{"compound": "Ba3SiO", "space_group": "Pnma", "system": "(100) surface", "method": "r2SCAN meta-GGA", "ionization potential (semilocal DFT) [eV]": 1.68, "electron affinity χ from a semilocal functional [eV]": 1.18}